Computed values

formula & case & functional & remark & transition level below conduction band (+1/-1) [eV] \\
\hline
one N atom replacing one O atom in amorphous Ga-Zn oxide (Ga:Zn atomic ratio 1:2) & parent site O, CN = 4: Ga (1.85 Å), Zn (1.97, 2.02, 2.12 Å) & HSE06 (relaxed in HSE06) & a learned potential made the glass; not checked against measurements, and a related check on crystals missed; the RPA puts such levels lower in energy; one site in one model & 1.17 \\